Simulation summary

crystal; space group; case; method; remark; formation energy with the Fermi level at midgap [eV]
RuMo2Se4; P-1; S_Se center, site 2i at 0.37 0.63 0.27, in the growth that favours it most; r2SCAN with HSE06 band edges; -; 0.04
Ba2MgBi2; Cmc21; Al_Mg center, in the growth that favours it most; r2SCAN+rVV10 with HSE06 band edges; -; 0.37
CuSi2P3; Cc; V_Si center, site 4a at 0.01 0.25 0.5, in the growth that favours it most; r2SCAN with HSE06 band edges; -; 2.29
ordered In0.75Al0.25N; Cm; V_Al center, in equilibrium with the phases into which the crystal would decompose; r2SCAN with HSE06 band edges; further charges may be stable; 3.95
ordered ZnGe0.5Si0.5N2; P21; V_Zn center, site 2a at 0.08 0 0.37, in equilibrium with the phases into which the crystal would decompose; r2SCAN with HSE06 band edges; further charges may be stable; 4.13
CaAg2SiSe4; I222; V_Ag center, in the growth that favours it most; r2SCAN+rVV10 with HSE06 band edges; Its formation energy is below zero at every Fermi level, so either the crystal takes up this defect in bulk, or a competing phase that would limit it isn't listed; -1.08
Ba3Ca2Si2N6; C2/c; Al_Si center, in the growth that favours it most; r2SCAN with HSE06 band edges; -; 0.33
Ag2HgGeTeSe3; Cm; Te vacancy, in the growth that favours it most; r2SCAN+rVV10 with HSE06 band edges; further charges may be stable; 1.22
LuBi3O6; R-3; H_i center, in the growth that favours it most; r2SCAN with HSE06 band edges; -; 0.22
α-MoO3; Pnma; O_i center, in equilibrium with the phases into which the crystal would decompose; r2SCAN+rVV10 with HSE06 band edges; -; 2.06
La3CuGeS7; P63; Sb_Ge center, in the growth that favours it most; r2SCAN with HSE06 band edges; -; 0.44
Pb3ZrTi2O9; Pmm2; V_Zr center, in the growth that favours it most; r2SCAN with HSE06 band edges; further charges may be stable; 0.31